Simulation summary

- Hg5NaPd3 (No. 191): r²SCAN average volume per atom 22 Å3/atom
- Mg7N2Sc3 (No. 166): r²SCAN average volume per atom 19 Å3/atom
- Ag3Au5S4 (No. 166): r²SCAN average volume per atom 21 Å3/atom
- O7Sb2Sr2 (No. 74): r²SCAN average volume per atom 14 Å3/atom